Computed values

We ran r2SCAN meta-GGA on the (001) surface plane of KAgCO₃ (potassium silver carbonate) (Ibca, orthorhombic) and found that its ionization potential is 4.56 eV. When the (010) surface plane of CsSCN (cesium thiocyanate) (Pnma, orthorhombic) is calculated with r²SCAN+rVV10, the ionization potential is 5.50 eV. We ran r2SCAN meta-GGA on the (10-1) surface of CuMg5O6 (C2/m) and found that its ionization potential is 4.33 eV. We ran r2SCAN meta-GGA on a (100)-oriented SrCu₂O₂ surface (I4₁/amd, tetragonal) and found that its ionization potential is 3.79 eV. When the (0001) surface plane of TiS₂ (titanium disulfide) (R-3m, rhombohedral) is calculated with r²SCAN+rVV10, the ionization potential is 6.08 eV. We ran r2SCAN meta-GGA on a (010)-oriented CdAlSbS surface (Pna2₁, orthorhombic) and found that its ionization potential is 5.38 eV. When the (201) surface plane of SrTaO₂N (strontium tantalum oxynitride) (P4/mmm, tetragonal) is calculated with r²SCAN+rVV10, the ionization potential is 5.02 eV. We ran r²SCAN+rVV10 on a (10-1)-oriented K₂HfSe₃ surface (C2/m, monoclinic) and found that its ionization potential is 4.83 eV. We ran r²SCAN+rVV10 on the (100) surface of SC16 GaAs (Pa-3) and found that its ionization potential is 4.96 eV. Measurements on GaAs (F-43m) find an ionisation energy of 5.4 eV (single crystal, (100) face, 298 K, photoemission yield spectroscopy). We ran r2SCAN meta-GGA on the (10-10) surface of LaHSiO3 (P-62c) and found that its ionization potential is 5.21 eV. We ran r2SCAN meta-GGA on a (110)-oriented trirutile-type nickel tantalate surface and found that its ionization potential is 6.77 eV. When a (110)-oriented Ba₂CoMoO₆ surface (Fm-3m, cubic) is calculated with r2SCAN meta-GGA, the ionization potential is 4.64 eV. We ran r²SCAN+rVV10 on the (100) surface of defect chalcopyrite CdIn2Se4 (I-4) and found that its ionization potential is 6.13 eV. We ran r2SCAN meta-GGA on a (130)-oriented Ca₂CdP₂ surface (Cmc2₁, orthorhombic) and found that its ionization potential is 3.69 eV. When a (01-12)-oriented ordered Mg₀.₅Hg₀.₅O surface (R-3m, rhombohedral) is calculated with r²SCAN+rVV10, the ionization potential is 6.61 eV. We ran r2SCAN meta-GGA on the (010) surface of Li3BiSiO5 (Pna21) and found that its ionization potential is 4.83 eV.